DFT results

Formula  System  Method  Remark  log10 of the pre-exponential factor for the reaction from the adsorbed state in s⁻¹ at 250 °C  log10(k/s⁻¹) from the adsorbed state at 250 °C
β-Si3N4(0001) with 6.0 Si-H and 6.0 NH per nm²  reaction N-H* + HfCl4 → N-HfCl3* + HCl, 1.50 nm² cell, gas at 10 Pa  transition-state theory on r2SCAN+rVV10  this method missed its lab check on sticking probabilities; a lower path may exist; with estimated vibrations  11.4  -9.7
pristine TiN(100)  reaction Ru(dmbd)(CO)3 → Ru(dmbd)(CO)2* + CO* (Ru(dmbd)(CO)3 = tricarbonyl(2,3-dimethylbutadiene)ruthenium) at a full inhibitor layer of butanethiol (bound by BuSH → C4H9S* + ½ H2; 5.6 per nm²), less one molecule per cell,, 1.78 nm² cell, gas at 10 Pa  transition-state theory on r2SCAN+rVV10  not checked against measurements; a spectator ligand has slipped on or left its metal; from a constrained structure, not a true saddle; its electronic state is in doubt; other bonds change too; the inhibitors move aside, over an unknown barrier; the reference layer relaxed to a lower form; with estimated vibrations  11.8  -13.7
clean Cu(111) surface  reaction [C2F3O2]* + Hf(NMe2)4 → NMe2* + [C2F3O2]Hf(NMe2)3* (Hf(NMe2)4 = tetrakis(dimethylamido)hafnium) at a full inhibitor layer of CF3COOH (bound by CF3COOH → C2O2F3* + ½ H2; 6.1 per nm²), 1.48 nm² cell, gas at 10 Pa  transition-state theory on r2SCAN+rVV10  not checked against measurements; a lower path may exist; from a constrained structure, not a true saddle; the adsorbed precursor is ionized, so this holds only at about one per cell; with estimated vibrations  9.9  -35.6
clean Ru(0001) surface  reaction Ru(cymene)(chd) → Ru(cymene)* + chd* (Ru(cymene)(chd) = (1,3-cyclohexadiene)(p-cymene)ruthenium) at a full inhibitor layer of bis(dimethylamino)dimethylsilane (bound by SiMe2(NMe2)2 → SiC6H17N2* + ½ H2; 1.9 per nm²), 1.57 nm² cell, gas at 10 Pa  transition-state theory on r2SCAN+rVV10  not checked against measurements; from a constrained structure, not a true saddle; the inhibitors move aside, over an unknown barrier; the top may be a constrained point on the way into the layer; with estimated vibrations  12.3  -27.7
methylated amorphous SiO2 with 2.8 × 10¹⁴ Si-CH3/cm² and 1.4 × 10¹⁴ OH/cm² (SiOCH model)  reaction pyrrole → NC4H4* + H* (by N-H scission, opening one of the surface's Si-O bonds), 1.45 nm² cell, gas at 10 Pa  transition-state theory on r2SCAN+rVV10  this method missed its lab check on sticking probabilities; one patch of a glass that a learned potential made; the slab may have a lower form; with estimated vibrations  11.7  -7.6
clean W(110) surface  reaction [C2H3O2]* + Hf(NEtMe)4 → NEtMe* + [C2H3O2]Hf(NEtMe)3* (Hf(NEtMe)4 = tetrakis(ethylmethylamido)hafnium) at a full inhibitor layer of acetic acid (bound by AcOH → C2H3O2* + ½ H2; 7.4 per nm²), 1.48 nm² cell, gas at 10 Pa  transition-state theory on r2SCAN+rVV10  not checked against measurements; a surface atom is drawn up, over an unknown barrier; from a constrained structure, not a true saddle; with estimated vibrations  9.4  -68.0
clean Mo(110) surface  reaction ZnEt2 → ZnEt* + Et* (ZnEt2 = diethylzinc), 1.12 nm² cell, gas at 10 Pa  transition-state theory on r2SCAN+rVV10  this method missed its lab check on sticking probabilities; the saddle may be that of another motion  12.5  12.3
amorphous HfO2 with 6.7 OH per nm²  reaction Hf(NMe2)4 → HfC8H24N4(H)* (in which the surface's O-H bond parts, with what it took from the surface in brackets; Hf(NMe2)4 = tetrakis(dimethylamido)hafnium) at a full inhibitor layer of (dimethylamino)trimethylsilane (bound by SiMe3(NMe2) + H* → SiC3H9* + C2H7N; 2.5 per nm²), less one molecule per cell,, 1.19 nm² cell, gas at 10 Pa  transition-state theory on r2SCAN+rVV10  not checked against measurements; from a constrained structure, not a true saddle; one patch of a glass that a learned potential made; with estimated vibrations  9.9  8.3
non-crystalline Al2O3 with 7.2 surface OH groups per square nanometer  reaction [C4H12NSi]* + Mo(MeCp)(CO)2(NO) → [C4H12NSi]Mo(MeCp)(CO)(NO)* + CO (Mo(MeCp)(CO)2(NO) = dicarbonyl(methylcyclopentadienyl)(nitrosyl)molybdenum) at a full inhibitor layer of bis(dimethylamino)dimethylsilane (bound by SiMe2(NMe2)2 + H* → SiC4H12N* + C2H7N; 1.8 per nm²), less one molecule per cell,, 1.11 nm² cell, gas at 10 Pa  transition-state theory on r2SCAN+rVV10  not checked against measurements; an unconfirmed saddle; one patch of a glass that a learned potential made; the slab has a lower form; with estimated vibrations  13.1  -7.9